First-principles data

Task: estimate the r2SCAN result for SnNb2O6 (space group C2/c) (-4.5% biaxial strain in the (001) plane).
Answer: longest distance from Sn to its first shell of neighbours 2.398 Å and strain normal to the (001) plane 3.958 %